Calculated properties

Crystal  Space group  Case  Functional  Result  measured
SnTiSe4  C2/m  -  r2SCAN+rVV10  density 5.458 g/cm^3; avg. NN distance r_NN 2.605 Å; lattice constant a 13.71 Å; lattice constant b 3.687 Å; cell parameter along the c axis 6.555 Å; β angle of the conventional unit cell 117.7 °  -
WTiNb2O8  Cm  -  r2SCAN meta-GGA  density 5.885 g/cm^3; avg. NN distance r_NN 1.904 Å; lattice constant a 12.76 Å; lattice constant b 3.893 Å; cell parameter along the c axis 6.655 Å; β angle of the conventional unit cell 111.4 °  -
rhombohedral In3Al2P5  R3m  -  r2SCAN meta-GGA  density 3.906 g/cm^3; avg. NN distance r_NN 2.436 Å; lattice constant a 4.049 Å; cell parameter along the c axis 49.70 Å; average P-site bond length (4 nearest neighbors) 2.483 Å  -
tetragonal CrIr2Rh  P4/mmm  -  r2SCAN meta-GGA  density 16.29 g/cm^3; avg. NN distance r_NN 2.687 Å; lattice constant a 3.805 Å; cell parameter along the c axis 3.796 Å; average Ir-site bond length (12 nearest neighbors) 2.689 Å  -
tetragonal Zn8Sn  I4/mmm  -  r2SCAN meta-GGA  density 7.464 g/cm^3; avg. NN distance r_NN 2.672 Å; lattice constant a 8.471 Å; cell parameter along the c axis 3.979 Å; average Zn-site bond length (12 nearest neighbors) 2.811 Å  -
tetragonal MgZrO3  P4mm  -  r2SCAN meta-GGA  density 3.842 g/cm^3; avg. NN distance r_NN 2.010 Å; lattice constant a 3.929 Å; cell parameter along the c axis 4.577 Å; average Zr-site bond length (5 nearest neighbors) 2.034 Å  -
hexagonal CdS  -  -  DFT (PBEsol)  density 4.873 g/cm^3; avg. NN distance r_NN 2.518 Å; lattice constant a 4.119 Å; cell parameter along the c axis 6.703 Å; average Cd-site bond length (4 nearest neighbors) 2.519 Å  density = 4.824 g/cm³ (greenockite, calculated from cell, X-ray cell), a = 4.135, c = 6.749 Å (hexagonal)
tetragonal V2Pb  I4/mmm  -  r2SCAN meta-GGA  density 10.30 g/cm^3; avg. NN distance r_NN 2.666 Å; lattice constant a 3.304 Å; cell parameter along the c axis 9.126 Å; average Pb-site bond length (10 nearest neighbors) 2.893 Å  -
tetragonal Cu4InSn2Sb  I4/mmm  -  r2SCAN meta-GGA  density 7.735 g/cm^3; avg. NN distance r_NN 2.684 Å; lattice constant a 5.393 Å; cell parameter along the c axis 10.75 Å; average Cu-site bond length (6 nearest neighbors) 2.693 Å  -
monoclinic CuSn2Bi  P21/m  -  DFT (PBEsol)  density 9.208 g/cm^3; avg. NN distance r_NN 2.847 Å; lattice constant a 4.040 Å; lattice constant b 8.331 Å; cell parameter along the c axis 5.772 Å; β angle of the conventional unit cell 108.8 °  -
tetragonal Co2WAl2  I4/mmm  -  DFT (PBEsol)  density 8.919 g/cm^3; avg. NN distance r_NN 2.401 Å; lattice constant a 3.495 Å; cell parameter along the c axis 10.85 Å; average Al-site bond length (5 nearest neighbors) 2.329 Å  -
monoclinic SrSbO3  C2/m  -  r2SCAN meta-GGA  density 5.965 g/cm^3; avg. NN distance r_NN 2.131 Å; lattice constant a 10.10 Å; lattice constant b 5.848 Å; cell parameter along the c axis 5.923 Å; β angle of the conventional unit cell 125.0 °  -
SnHg2STe2  Imm2  -  r2SCAN meta-GGA  density 8.219 g/cm^3; avg. NN distance r_NN 2.874 Å; lattice constant a 4.204 Å; lattice constant b 6.068 Å; cell parameter along the c axis 12.78 Å; average Hg-site bond length (6 nearest neighbors) 3.022 Å  -
monoclinic Zr7TiSi8  Cm  -  r2SCAN meta-GGA  density 5.455 g/cm^3; avg. NN distance r_NN 2.578 Å; lattice constant a 10.56 Å; lattice constant b 7.549 Å; cell parameter along the c axis 6.955 Å; β angle of the conventional unit cell 90.23 °  -
rhombohedral In6Al2Sb3As5  R3m  -  r2SCAN meta-GGA  density 5.217 g/cm^3; avg. NN distance r_NN 2.634 Å; lattice constant a 4.366 Å; cell parameter along the c axis 85.75 Å; average Sb-site bond length (4 nearest neighbors) 2.739 Å  -
rock-salt SrO  Fm-3m  +2% biaxial strain in the (110) plane  HSE06 hybrid DFT  density 4.860 g/cm^3; avg. NN distance r_NN 2.593 Å; minimum first-shell distance around O 2.593 Å; d_max from O to its first coordination shell 2.635 Å; lattice strain perpendicular to the (110) planes -1.276 %  unstrained SrO (rock-salt, Fm-3m): density = 5.1 g/cm³
monoclinic SnCd5S3TeSe2  Cm  -  r2SCAN meta-GGA  density 6.342 g/cm^3; avg. NN distance r_NN 2.768 Å; lattice constant a 20.89 Å; lattice constant b 4.036 Å; cell parameter along the c axis 6.997 Å; β angle of the conventional unit cell 109.4 °  -
monoclinic Zn4HgO5  C2/m  -  r2SCAN meta-GGA  density 8.208 g/cm^3; avg. NN distance r_NN 2.117 Å; lattice constant a 10.15 Å; lattice constant b 3.030 Å; cell parameter along the c axis 7.971 Å; β angle of the conventional unit cell 116.5 °  -
orthorhombic Ca3TiN3  Cmcm  -  DFT (PBEsol)  density 3.083 g/cm^3; avg. NN distance r_NN 2.116 Å; lattice constant a 8.780 Å; lattice constant b 10.42 Å; cell parameter along the c axis 4.950 Å; average Ti-site bond length (3 nearest neighbors) 1.898 Å  -
orthorhombic BaSrSnO4  Cmcm  -  HSE06 hybrid DFT  density 6.195 g/cm^3; avg. NN distance r_NN 2.188 Å; lattice constant a 5.809 Å; lattice constant b 12.94 Å; cell parameter along the c axis 5.813 Å; avg. 1NN shell distance (Ba site) 2.527 Å  -
tetragonal CrMn2Al5  I4/mmm  -  DFT (PBEsol)  density 4.563 g/cm^3; avg. NN distance r_NN 2.576 Å; lattice constant a 3.810 Å; cell parameter along the c axis 14.88 Å; average Cr-site bond length (12 nearest neighbors) 2.740 Å  -
monoclinic In5GaAl2Sb8  Cm  +3% biaxial strain in the (001) plane  DFT (PBEsol)  density 6.659 g/cm^3; avg. NN distance r_NN 2.871 Å; minimum first-shell distance around Ga 2.745 Å; d_max from Ga to its first coordination shell 3.989 Å; lattice strain perpendicular to the (001) planes -2.569 %  -
tetragonal scheelite LuNbO4  -  -  HSE06 hybrid DFT  density 7.660 g/cm^3; avg. NN distance r_NN 1.936 Å; lattice constant a 5.145 Å; cell parameter along the c axis 10.87 Å; average Nb-site bond length (4 nearest neighbors) 1.863 Å  -
Ti6W5Al  Immm  -  r2SCAN meta-GGA  density 10.66 g/cm^3; avg. NN distance r_NN 2.677 Å; lattice constant a 4.547 Å; lattice constant b 6.321 Å; cell parameter along the c axis 13.37 Å; average Al-site bond length (8 nearest neighbors) 2.812 Å  -